Calculated properties

HSE run on Ba5InAl5 (space group P-6m2, #187) finished: density of states N(E) averaged over approximately EF ± 0.4 eV = 0.549 states/eV per atom
GGA-PBEsol run on ordered Sr0.5Ca0.5CrO4 (space group I-4m2, #119) finished: effective mass of electrons = 1.32 m_0
HSE run on Y2TeSe (space group P4mm), (110) surface, 14.5 Å film finished: theoretical bandgap = 0.00 eV
GGA-PBEsol run on CoNiSi (space group Pnma, #62) finished: Debye temperature from elastic constants = 532.0 K
r²SCAN run on Ra2SrPtO6 (space group Fm-3m), (110) surface, 6.1 Å film finished: density of states N(E) averaged over approximately EF ± 0.2 eV = 1.050 states/eV per atom
vdW-DF-cx run on Nb4AlC3 MAX phase, O-for-C substitution (site 1 of 2), 16.7% O substitution finished: density of states N(E) averaged over approximately EF ± 0.4 eV = 0.393 states/eV per atom
GGA-PBEsol run on Zn8S3O2SeTe2 (space group Pmm2) finished: average volume per atom = 19.5 Å3/atom
HSE run on Cs2TaBr2I4(1 1 0) surface (space group C2/m, #12), d_slab = 12.9 Å (remark: doubtful: it includes the strain energy of another functional's geometry) finished: specific surface energy = 0.04 J/m²
r²SCAN run on Mg5Y3 (space group Cmmm), neutral Mg interstitial, 32-atom cell finished: density of states N(E) averaged over approximately EF ± 0.4 eV = 0.718 states/eV per atom
LDA run on Ni5Al2Ge (space group C2/m, #12) (remark: doubtful: the average over energy may be far from the value at the Fermi level itself, and can even change the other way) finished: density of states N(E) averaged over approximately EF ± 0.4 eV = 0.569 states/eV per atom
r²SCAN+D3(BJ)-ATM run on HfRh6Ga (space group P4/mmm, #123) finished: density of states N(E) averaged over approximately EF ± 0.4 eV = 0.797 states/eV per atom
r²SCAN run on ordered MgSn0.5Si0.5As2(1 0 0) surface (space group I-4, #82), d_slab = 6.0 Å finished: conduction band minimum below the vacuum level = 3.93 eV